When CsNa3Ga4Sb16 [P21/m] is calculated with r2SCAN+rVV10, the enthalpy of formation is -0.24 eV per atom.
When Mg₄HgCd₄S₉ [P3m1] is calculated with r2SCAN, the enthalpy of formation is -1.11 eV per atom.
When Y4CuGa12 [Im-3m] is calculated with r2SCAN, the enthalpy of formation is -0.54 eV per atom.
When LiGaTi₂O₆ [R3] is calculated with r2SCANh, the enthalpy of formation is -2.88 eV per atom.
We ran r2SCAN on ordered Ge₀.₇₅Si₀.₂₅ [I4̄2d] and found that its enthalpy of formation is 0.01 eV per atom.
We ran r2SCAN on Li4ZrGa6Al9 [R-3m] and found that its enthalpy of formation is -0.20 eV per atom.
When GeSeS [Pmmn] is calculated with rev-vdW-DF2, the enthalpy of formation is -0.24 eV per atom.
When Ca₃HgO₄ [R3̄] is calculated with r2SCAN, the enthalpy of formation is -2.49 eV per atom.
When BaMgPb [P4/nmm] is calculated with r2SCAN, the enthalpy of formation is -0.65 eV per atom.
When YTc₃Si₂ [Amm2] (spin polarisation off) is calculated with r2SCAN+rVV10, the enthalpy of formation is -0.49 eV per atom.
We ran r2SCAN+rVV10 on Bi₂GeS₄ [R3̄m] and found that its enthalpy of formation is -0.34 eV per atom.
When Be₆As₂Se₃ [I4̄m2] is calculated with r2SCAN+rVV10, the enthalpy of formation is -0.59 eV per atom.
We ran r2SCAN+rVV10 on CuInSn₂S₄ [P2₁/c] (spin polarisation off) and found that its enthalpy of formation is -0.54 eV per atom.
We ran r2SCAN on ScVN₂ [P6₃/mmc] and found that its enthalpy of formation is -1.70 eV per atom.
When YTc2 [Pnnm] is calculated with r2SCAN, the enthalpy of formation is -0.15 eV per atom.
We ran r2SCAN on K2Mo3ReO12 [R-3m] and found that its enthalpy of formation is -2.10 eV per atom.